First-principles data

With r2SCAN+U+rVV10, we obtain for iron oxychloride [Pmmn] a C11 of 159 GPa, a C12 of 54.4 GPa, a C13 of 15.1 GPa, a C22 of 155 GPa, a C23 of 15.2 GPa and a C33 of 33.6 GPa.

Calculations on (NO)(IF5)(NO3) [P-1] with r2SCAN+rVV10 yield a C11 of 35.5 GPa, a C12 of 10.5 GPa, a C13 of 9.7 GPa, a C22 of 32.2 GPa, a C23 of 9.5 GPa and a C33 of 24.3 GPa.

Calculations on Al8CaNi2 [Pbam] with DFT (r2SCAN) yield a C11 of 193 GPa, a C12 of 53.6 GPa, a C13 of 50.0 GPa, a C22 of 165 GPa, a C23 of 67.0 GPa and a C33 of 189 GPa.

Calculations on RhTa5 [P4/mmm] with DFT (r2SCAN) yield a C11 of 286 GPa, a C12 of 215 GPa, a C13 of 172 GPa, a C33 of 300 GPa, a C44 of 78.8 GPa and a C66 of 80.1 GPa.

With r2SCAN+rVV10, we obtain for gallium(III) telluride [P21/c] a C11 of 61.0 GPa, a C12 of 13.8 GPa, a C13 of 7.1 GPa, a C22 of 28.9 GPa, a C23 of 12.0 GPa and a C33 of 25.7 GPa.

With DFT (r2SCAN), we obtain for CuPd2Pt4 [C2/m] a C44 of 72.8 GPa, a C55 of 56.7 GPa, a C66 of 94.7 GPa, a C15 of -14.7 GPa, a C25 of 2.3 GPa and a C35 of 29.2 GPa.

With r2SCAN+U, we obtain for NbO4Ti [P-1] a C24 of 2.9 GPa, a C25 of 11.2 GPa, a C26 of -41.6 GPa, a C34 of 8.2 GPa, a C35 of 15.6 GPa and a C36 of 2.2 GPa.

With DFT (r2SCAN), we obtain for AlMnPd6 [P4/mmm] a C11 of 204 GPa, a C12 of 151 GPa, a C13 of 156 GPa, a C33 of 204 GPa, a C44 of 84.4 GPa and a C66 of 79.9 GPa.

Calculations on La2YInN [P4/mmm] with r2SCAN+rVV10 yield a C11 of 153 GPa, a C12 of 29.0 GPa, a C13 of 46.6 GPa, a C33 of 147 GPa, a C44 of 57.4 GPa and a C66 of 34.9 GPa.

Calculations on C4H14Cl2N2S2Te [P-1] with r2SCAN+rVV10 yield a C24 of -0.2 GPa, a C25 of 1.8 GPa, a C26 of -0.3 GPa, a C34 of 0.8 GPa, a C35 of -0.4 GPa and a C36 of 0.2 GPa.

Calculations on YCoF6 [C2] with r2SCAN+U yield a C44 of 45.8 GPa, a C55 of 49.0 GPa, a C66 of 8.3 GPa, a C15 of 9.7 GPa, a C25 of -12.5 GPa and a C35 of -1.7 GPa.

With r2SCAN+rVV10, we obtain for OSeSnSr [Pnma] a C11 of 71.2 GPa, a C12 of 40.4 GPa, a C13 of 27.6 GPa, a C22 of 76.2 GPa, a C23 of 26.3 GPa and a C33 of 22.3 GPa.

With r2SCAN+rVV10, we obtain for selenium monosulfide [C2] a C44 of 3.4 GPa, a C55 of 14.8 GPa, a C66 of 4.6 GPa, a C15 of 1.7 GPa, a C25 of -0.9 GPa and a C35 of -0.6 GPa.

Calculations on C3H7NS [P212121] with r2SCAN+rVV10 yield a C44 of 2.4 GPa, a C55 of 6.8 GPa and a C66 of 10.0 GPa.

Calculations on CuMgO6Pt2 [Cmmm] with DFT (r2SCAN) yield a C44 of 18.0 GPa, a C55 of 57.9 GPa and a C66 of 76.0 GPa.

Calculations on Fe4SiY [Cmmm] with DFT (r2SCAN) yield a C44 of 70.3 GPa, a C55 of 89.0 GPa and a C66 of 79.5 GPa.

With r2SCAN+U, we obtain for cobalt(III) phosphate [Cmcm] a C11 of 282 GPa, a C12 of 86.8 GPa, a C13 of 66.4 GPa, a C22 of 176 GPa, a C23 of 40.4 GPa and a C33 of 140 GPa.

With DFT (r2SCAN), we obtain for ScMnAsO [P4/nmm] a C11 of 165 GPa, a C12 of 62.2 GPa, a C13 of 49.6 GPa, a C33 of 123 GPa, a C44 of 6.8 GPa and a C66 of 68.1 GPa.

Calculations on ordered Hg0.5Zn0.5Se [Cm] with r2SCAN+rVV10 yield a C11 of 97.4 GPa, a C12 of 37.0 GPa, a C13 of 45.6 GPa, a C22 of 88.8 GPa, a C23 of 49.5 GPa and a C33 of 88.5 GPa.

Calculations on BaGdZn3GaO7 [P63mc] with DFT (r2SCAN) yield a C11 of 200 GPa, a C12 of 107 GPa, a C13 of 91.0 GPa, a C33 of 172 GPa and a C44 of 38.4 GPa.

Calculations on BaAu2In2 [Pnma] with DFT (r2SCAN) yield a C44 of 26.8 GPa, a C55 of 18.2 GPa and a C66 of 12.9 GPa.

Calculations on ScPd2Zn2 [R-3m] with DFT (r2SCAN) (remark: elastically unstable) yield a C11 of 184 GPa, a C12 of 116 GPa, a C13 of 65.9 GPa, a C33 of 241 GPa, a C44 of -13.6 GPa and a C14 of -22.2 GPa.

Calculations on thallium zinc phosphate [P21] with DFT (r2SCAN) yield a C44 of 24.0 GPa, a C55 of 20.3 GPa, a C66 of 16.4 GPa, a C15 of -3.1 GPa, a C25 of 4.8 GPa and a C35 of -4.0 GPa.

With DFT (r2SCAN), we obtain for Ga2Ir3Sr [P6/mmm] a C11 of 259 GPa, a C12 of 91.8 GPa, a C13 of 124 GPa, a C33 of 306 GPa and a C44 of 85.0 GPa.